First-principles data

According to RPBE//rev-vdW-DF2, IrF6 adsorbed on Ir(211) precovered with 7.3 CO per nm² (1.09 nm² cell) (remark: the same calculation in rev-vdW-DF2 missed its lab check on clean surfaces; the layer has a lower arrangement that the search missed) has an adsorption energy E<sub>ads</sub> (negative = bound) of -0.75 eV.

At the r2SCAN+rVV10 level, Ti(OiPr)4 adsorbed on fluorinated rutile TiO2(110), with 5.2 terminal F and 5.2 bridging F per nm² (coverage 0.65 per nm², intact) (remark: partly dissociated, with a bond stretched by over 18%; the surface is metastable, as it has a lower form; at best metastable, as a reacted form is lower in r2SCAN+rVV10) shows a deformation energy of the surface of 2.02 eV, a molecular deformation energy on adsorption of 1.39 eV, an adsorbate-surface interaction energy E<sub>int</sub> at the adsorbed geometry of -4.40 eV and a nonlocal dispersion component of E<sub>ads</sub> of -0.94 eV.

At the HSE06 ΔSCF on r2SCAN+rVV10 geometries level, a C atom (in C2H6Ga; bonded to 3 H and Ga, and to Al of the surface) of reacted GaMe3 (split into C2H6Ga (on Al and F) and CH3 (on Al)) on AlN(0001) surface with three F atoms per four surface Al atoms (coverage 1.00 per nm²) (remark: its lab check passed, but had no case like this; the slab has an unscreened polarization field; the slab's own field lowers the top's lines by roughly 0.55 eV against the substrate's; other products may be lower) shows an E<sub>B</sub>(C 1s) (adsorbate-free surface E<sub>vac</sub> = 0, calibrated to one experimental line) of 290.54 eV.

At the LAK ΔSCF on r2SCAN geometries level, a Ga atom (with a share of the trapped electrons; neighbours O at 1.95, 1.97 and 2.03 Å; nearest metal Zn at 2.41 Å; 1.56 Å from the defect) at an O vacancy (charge 0; the missing O was bonded to 2 Ga and 1 Zn; nearest metals Zn at 1.3 Å, Ga at 1.6 Å, Ga at 2.8 Å, Ga at 3.2 Å and Ga at 3.5 Å) in amorphous ternary oxide containing gallium and zinc in a mole ratio of 2 to 1 (remark: not checked against measurements; a learned potential made the glass; includes a lasting rearrangement of the glass) shows a core-electron binding energy shift ΔCEBE of Ga 2p from the Ga mean in the defect-free film of 0.01 eV.

According to binary-encounter-Bethe (BEB) theory on G0W0 levels//ωB97X-D3(BJ), gaseous As(iPr)Cl2 (name: dichloro(isopropyl)arsine) (remark: this method missed its lab check) has a peak electron-impact total ionization cross section (TICS) of 19.6 Å².

According to r2SCAN+rVV10, the etch step H2O2(g) → H2O (near the surface, with no covalent bond to it) + O (on the site's neighbour Si and a further Ge), with the surface's Si-Ge parted (the first reaction of H2O2 near the Si-Si back bond of (*Ge)(*GeH)(*Si)SiH) on Si0.5Ge0.5(100)-(2×1), with one H on each dimer atom (near the site: one Si that starts bonded to Si at 2.36, Si at 2.36, Si at 2.39 and Ge at 2.41 Å, 1.22 nm² cell) (remark: this method missed its lab check on barriers; another bond may react more easily; one random arrangement of the alloy) has a barrier height ΔE‡ above the adsorbed pre-reaction complex of 0.70 eV, a saddle-point energy relative to the separated-reactant asymptote of 0.39 eV, a reverse barrier of 4.63 eV and a ΔE‡_overall (maximum of E<sub>j</sub> − E<sub>i</sub> with state j after state i) of 0.70 eV.

According to PBEsol ΔSCF on r2SCAN+rVV10 geometries, a surface Mo atom (bonded to 10 Mo, and to O of the adsorbate; 0.1 Å above the adsorbate-free surface's top heavy atom; one of 2 alike) beside intact adsorbed SO2 on clean Mo(110) (coverage 0.89 per nm²) (remark: at best metastable, as a reacted form is lower) has an E<sub>B</sub>(Mo 3d5/2) (E<sub>F</sub> = 0, calibrated to one experimental line) of 227.87 eV and a Mo 3d5/2 BE shift from the substrate signal of -0.03 eV.

According to ωB97M-V//ωB97X-D3(BJ), the gas-phase dissociation SeMe(NEt2)⁻ (in loosely held pieces) → SeMe⁻ + NEt2 (remark: not checked against measurements) has a D(0 K) of 0.45 eV.